Calculated properties

* Pb3Cd3S5Se [P1, no. 1], neutral Cd_Pb defect (site 2 of 3), 24-site supercell, all Δμ = 0 relative to the elemental phases: LDA (remark: doubtful: it includes the strain energy of another functional's geometry) formation energy 0.3 eV
* Zr2Mo2C3 [R3m], (11-20) surface, 7.9 Å film: vdW-DF3-opt1 (remark: doubtful: it includes the strain energy of another functional's geometry) surface energy 2.8 J/m2
* CaAg2Ge2 [I4/mmm, no. 139]: r2SCAN density of states within about 0.4 eV of the Fermi level 0.304 states/eV per atom
* ordered Cd0.25Hg0.75O [Pm, no. 6]: r2SCAN+D3(BJ) formation energy -0.6 eV/atom
* WAl5 [P6_322, no. 182], Co_W defect, doped with 25% cobalt: HSEsol density of states within about 0.4 eV of the Fermi level 0.253 states/eV per atom
* Pd3Te2 [Cmcm, no. 63], Cd_Pd defect (9-fold site), doped with 16.7% cadmium: HSE06 density of states within about 0.4 eV of the Fermi level 0.360 states/eV per atom
* CaTlSbCl6 [P312, no. 149], neutral Kr_i defect, 27-atom simulation cell: HSE06 calculated widest gap near the Fermi level 3.990 eV, calculated gap between filled and empty levels 3.990 eV
* Ba2NH(11-20) slab [P-3m1, no. 164], 5.8 Å thick: HSE06 (remark: doubtful: two programs disagree under PBEsol) shortest distance between two atoms 2.353 Å
* Nb3W3Mo2 [Immm], (100) surface, 9.0 Å film: HSE12 density of states within about 0.2 eV of the Fermi level 0.440 states/eV per atom
* SrCrNiP2 [I-4m2], Co substituting for Cr, 1 in 5: PBEsol+DMFT largest lasting moment of a d shell in the paramagnet 0.531 μB, largest instantaneous moment of a d shell 2.061 μB
* RuNi2Cu2Al5(110) slab [P4/mmm, no. 123], 8.4 Å thick: PBEsol surface energy 1.7 J/m2
* MnNi7 [Fm-3m, no. 225], Fe_Mn defect, 1 in every 4 substituted: optPBE-vdW density of states within about 0.4 eV of the Fermi level 1.239 states/eV per atom, spin polarisation near the Fermi level -47.05 %, net spin moment of the cell 30.14 μB, largest spin moment on one atom 3.247 μB